DFT results

r2SCAN predicts that Ca3Zn2In (P4/mmm) has a λ at the reflectance dip of 620 nm and a reflectivity at the dip wavelength of 53 %. r²SCAN+rVV10 predicts that C2H6N4S2 (C2/c) has a sulfur 3p occupation number per atom of 4.4 and a VBM-referenced center of mass of the occupied S 3p partial DOS of -1.29 eV. r2SCAN predicts that NdPt2B (P6222) has a DOS at the Fermi level (SOC included) of 0.24 per eV per atom. r2SCAN predicts that Pd3PtGe2 (Ibam) has a palladium 4d occupation number per atom of 9.3, an occupied Pd 4d band center relative to the Fermi level of -3.47 eV, a platinum 5d occupation number per atom of 9.0, an occupied Pt 5d band center relative to the Fermi level of -4.34 eV, a germanium 4s occupation number per atom of 1.5 and an occupied Ge 4s band center relative to the Fermi level of -9.54 eV. r2SCAN gives La8Co2N (C2/m) an average La Bader charge of 0.62 e, an average Co Bader charge of -1.59 e and an average N Bader charge of -1.82 e. r2SCAN gives Sc4Pd2CuZn (R-3m) a λ at the reflectance dip of 470 nm and a reflectivity at the dip wavelength of 25 %. r2SCAN predicts that PrV2O6(IO3) (Pbcm) (remark: 4f levels left out) has an energy above the convex hull of 0.0 meV per atom, a density of 4.59 g/cm3 and a spin-orbit-corrected formation energy per atom of -2.229 eV atom⁻¹. r²SCAN+rVV10 predicts that C10H9BrClNO2 (P2_1) has a B/G of 2.15, a longitudinal wave velocity of 3.64 km/s, a transverse wave speed c_T of 1.95 km/s, a v_m of 2.18 km/s, a Θ_D of 298 K and a minimal lattice thermal conductivity (k_min) of 0.88 W/m·K. r2SCAN predicts that pyrochlore Eu2Pt2O7 has an on-site magnetic moment m_Eu of 5.94 μ_B. r2SCAN predicts that SiPN3 (Cc) has a silicon 3p occupation number per atom of 1.2, a VBM-referenced center of mass of the occupied Si 3p partial DOS of -5.82 eV, a phosphorus 3p occupation number per atom of 1.4, a VBM-referenced center of mass of the occupied P 3p partial DOS of -6.73 eV, a nitrogen 2p occupation number per atom of 4.5 and a VBM-referenced center of mass of the occupied N 2p partial DOS of -4.06 eV. r2SCAN gives Y4Mg3Au (P4/mmm) a spin contribution to the total magnetic moment with SOC of 0.70 μB per formula unit. r2SCAN gives CrMn2CoN (P4/mmm) a real part of the dielectric constant at a wavelength of 633 nm of 5.9 and a dielectric loss factor ε″ at 633 nm wavelength of 18. r2SCAN gives Ag2Mn2GeS6 (C2/m) an EFG tensor eigenvalue V_zz for Ge of 5.50 ×10²¹ V/m², a Ge quadrupolar asymmetry parameter η_Q of 0.08, a magnitude of the Ge quadrupole coupling constant of 26.1 MHz and a highest NQR transition frequency for Ge of 4.34 MHz. r2SCAN gives Zr2WO4(PO4)2 (Pbcn) a calculated minimum direct band gap with spin-orbit coupling of 4.19 eV. r²SCAN+rVV10 shifted to the HSE06 gap gives InCrSe3 (P21/m) a calculated offset of the absorption onset above the band gap of 0.58 eV, a photon energy at which the direct absorption coefficient reaches 10 μm⁻¹ of 2.04 eV, a linear absorption coefficient (direct transitions, 589 nm) of 13 per μm and a η_max of an ideal 0.5 μm thick solar cell (direct transitions only) of 16.6 %. r2SCAN gives triclinic WO3 a tungsten 5d occupation number per atom of 3.0, a VBM-referenced center of mass of the occupied W 5d partial DOS of -4.31 eV, an oxygen 2p occupation number per atom of 4.8 and a VBM-referenced center of mass of the occupied O 2p partial DOS of -2.65 eV.